| crystal | functional | remark | activation energy including any defect formation (along [310]) [eV] | activation energy including any defect formation (along [-130]) [eV] | activation energy in the easiest direction minus the bulk's [eV] | activation energy in the easiest direction minus the bulk's, plus the segregation energy [eV] |
|---|---|---|---|---|---|---|
| intergranular diffusion of O along the Σ5 (001) twist grain boundary of fcc Cu | r2SCAN | this method missed its lab check | 0.25 | 0.24 | -0.35 | -1.20 |